Simulation summary

| compound | space group | case | method | calculated electronic band gap [eV] |
|---|---|---|---|---|
| SrPbHf2O6 | P4/mmm | on the lattice of SrCaHf2O6 | PBEsol | 3.27 |
| barium manganese oxide BaMnO3 | R3m, #160 | (0001) in-plane biaxial strain of +3% | mBJ | 2.66 |
| rubidium lead fluoride RbPbF3 | Pm-3m, #221 | pressurized to 2 GPa | HSE06@PBE | 3.33 |
| MgAg2SiS4 | I-42m, #121 | - | optB88-vdW | 1.45 |
| spinel CoRh2O4 | - | (001) in-plane biaxial strain of +2% | PBEsol | 0.24 |
| barium lead zirconium oxide BaPbZr2O6 | Pmm2, #25 | - | PBE | 3.54 |
| lead tin iodide PbSnI4 | R-3m, #166 | - | PBEsol0 | 3.10 |
| TiHf2ZrSi4 | Pmmm | - | PBE | 0.00 |